Within PBEsol, the (001) surface of V3B3C (Cmcm) (7.4 Å film) is found to have a D(E) averaged from about 0.2 eV below to about 0.2 eV above EF of 0.556 states/eV per atom. YGeS (I4/mmm) was studied in HISS, where its D(E) averaged from about 0.2 eV below to about 0.2 eV above EF equals 0.265 states/eV per atom. Within r²SCAN+SOC, WP₄(001) surface (C2/c) (10.9 Å thick layer) is found to have a D(E) averaged from about 0.2 eV below to about 0.2 eV above EF of 0.324 states/eV per atom. Within HSE06, a (110) slab of YInBi₂ (~9 Å thick) (remark: doubtful) is found to have a D(E) averaged from about 0.2 eV below to about 0.2 eV above EF of 0.303 states/eV per atom. Within HSE06, Nb₆CN₂(10-10) surface (P-31m) (18.4 Å thick layer) is found to have a D(E) averaged from about 0.2 eV below to about 0.2 eV above EF of 0.439 states/eV per atom. A (111) slab of Pt (platinum) (t ≈ 9 Å, outermost Pt atoms replaced with Co) was studied in PBEsol+SOC, where its D(E) averaged from about 0.2 eV below to about 0.2 eV above EF equals 1.403 states/eV per atom, its maximum local spin moment equals 1.990 μ_B and its maximum magnitude of the site-projected orbital moment equals 0.117 μ_B. Within HSE06, the (10-10) surface of Ag5Al (P-62m) (4.3 Å film) is found to have a D(E) averaged from about 0.2 eV below to about 0.2 eV above EF of 0.189 states/eV per atom. TiTa₂Mo(010) surface (Immm) (4.6 Å thick layer) was studied in MS-B86bl, where its D(E) averaged from about 0.2 eV below to about 0.2 eV above EF equals 1.511 states/eV per atom. Within PBEsol, a (10-10) slab of Mn₃Sn (t ≈ 9 Å, outermost Sn atoms replaced with Ge) (remark: doubtful) is found to have a D(E) averaged from about 0.2 eV below to about 0.2 eV above EF of 0.949 states/eV per atom, a spin polarization ratio near the Fermi energy of 0.55 % and a maximum local spin moment of 2.720 μ_B. PtAg₃ (Pm-3m) was studied in BEEF-vdW, where its D(E) averaged from about 0.2 eV below to about 0.2 eV above EF equals 0.303 states/eV per atom and its average Fermi velocity equals 9.354 10⁵ m/s. LaPd₂Sn₂ (C2/m) was studied in rev-vdW-DF2, where its D(E) averaged from about 0.2 eV below to about 0.2 eV above EF equals 0.545 states/eV per atom. Sc₄Pt₂Ag (R-3m) was studied in PBEsol, where its D(E) averaged from about 0.2 eV below to about 0.2 eV above EF equals 0.819 states/eV per atom.